elementary step WOCl4* → WOCl3* + Cl* on the Si termination of tetragonal WSi2(112) at 12.1 nm⁻² O precoverage, 1.24 nm² cell by rev-vdW-DF2 (remark: this method missed its lab check on clean surfaces' barriers; the barrier may be far too high, as the path may not begin at the reactant's lowest pose; the surface itself rearranges; the layer rearranges into a higher form than its reference, and a lower one may exist; may include a further rebuilding of the surface; a lower path, on which other bonds change too, may exist) → energy of the transition state relative to the gas-phase reactant 0.23 eV
m-HfO2, substitutional Ti on the Hf site adjacent to interstitial O, charge -1, spin 1/2, about C1 symmetry, nucleus: Hf with 8 O at 2.06 to 2.31 Å, 2.18 Å from the atom with the most spin by r²SCAN on HSE06 geometries (remark: this charge is never the stable one) → net spin on the atom (in its Voronoi cell) -0.011 electrons
dimerized Ge(100)-(2×1), θ(H) = 1 ML, one H on every dimer atom, reaction Ge-H* + GaMe3 → Ge-GaMe2* + CH4 (ligand exchange on a hydrogen-ended surface), 1.28 nm² cell by transition-state theory on r²SCAN+rVV10 (remark: not checked against measurements) → log10 of the rate of crossing the barrier in s⁻¹ (from the gas at 1 Torr, per free site, 100 °C) -5.4, log10 of the rate of crossing the barrier in s⁻¹ (from the gas at 1 Torr, per free site, 200 °C) -4.3, log10 of the rate of crossing the barrier in s⁻¹ (from the gas at 1 Torr, per free site, 300 °C) -3.5, log10 of the rate of crossing the barrier in s⁻¹ (from the gas at 1 Torr, per free site, 400 °C) -2.9, log10 of the rate constant of crossing the barrier in s⁻¹ (from the adsorbed state, 100 °C) 0.8, log10 of the rate constant of crossing the barrier in s⁻¹ (from the adsorbed state, 200 °C) 3.3
a-Ga-Zn-O (cation ratio Ga:Zn = 1:5), O atom (neighbours Zn at 1.92 Å (which has 4 O), Zn at 1.96 Å (4 O), Zn at 1.96 Å (4 O), Zn at 2.00 Å (4 O)), defect-free, quenched sample 7, 1 eV broadening, energy scale calibrated to ZnO's measured peak by r²SCAN with a full core hole (remark: such values missed their lab check; a learned potential made the glass) → onset of the O K-edge absorption (where the cross-section reaches 0.25 Mb) 532.10 eV, centroid of the O K-edge absorption (over 528 to 548 eV) 538.82 eV, peak energy of the O K-edge absorption (1st of 4 peaks) 534.8 eV, peak energy of the O K-edge absorption (2nd of 4 peaks) 537.8 eV, peak energy of the O K-edge absorption (3rd of 4 peaks) 542.6 eV, peak energy of the O K-edge absorption (4th of 4 peaks) 544.9 eV
a bilayer of WSiGeN4 (N-Ge-N-W-N-Si-N from the bottom) on MoSi2N4 sliding from AbBcBbA BcCaCcB to AbBcBbA CaAbAaC stacking, sites lettered from the bottom, anions in capitals, strained to a common lattice by LDA (remark: not checked against measurements) → peak interlayer shear stress (out of AbBcBbA BcCaCcB stacking) 534 MPa
β-Ga2O3 (space group C2/m), substitutional Zr on the Ga site adjacent to a Ga vacancy, on the Ga site with 4 O neighbours at a mean 1.84 Å and the Ga site with 4 O neighbours at a mean 1.84 Å, net spin 1 μB at charge +1 and 2 μB at charge 0, in a metastable form at charge +1 by HISS (remark: it has rearranged away from the named sites; one charge is never the lowest (negative U); may be a broken-symmetry spin state; its two charges lie on unlike sites) → mass-weighted displacement ΔQ between the charge states (+1/0) 3.08 amu^½ Å, largest displacement of an atom between the charge states (+1/0) 0.22 Å
Zn diffusion along the (21-31) twin boundary in hcp Ru by r2SCAN (remark: this method missed its lab check) → activation energy including any defect formation (along [-12-1-3]) 2.50 eV, activation energy including any defect formation (in the plane, perpendicular to [-12-1-3]) 2.90 eV, activation energy in the easiest direction minus the bulk's -2.21 eV, activation energy in the easiest direction minus the bulk's, plus the segregation energy -2.83 eV
Bi substituting for Ni in amorphous Ni50Zr50, mean over sites by RPBE on r²SCAN geometries (remark: not checked against measurements; a learned potential made the glass; only 1 site gave a value; sites were chosen for an easy hop of the host's atom) → binding energy to a neighbouring Ni vacancy (positive if they attract) 0.22 eV, barrier to hop into a neighbouring Ni vacancy 0.36 eV